Simulation summary

## α-cristobalite SiO2(101) with 4.9 single silanols per nm², etch step (*O)Si(OH)3 + H2O(g) + NH3(g) → *OH + NH3(g) + Si(OH)4(g) (H2O breaking the last Si-O back bond, with NH3 as the proton's relay; once the site has reacted with 2 H2O), 1.63 nm² cell
HSE06-D3(BJ)//r²SCAN+rVV10 with a CCSD(T) cluster correction results
remark: r2SCAN+rVV10 missed its lab check on barriers
activation energy Ea with respect to the adsorbed reactant state: 1.26 eV
transition state energy ETS referenced to the free reactants: 0.08 eV
reverse activation barrier measured from an intermediate state: 0.88 eV
overall activation barrier including desorption (largest uphill energy difference from any state to a later one): 1.92 eV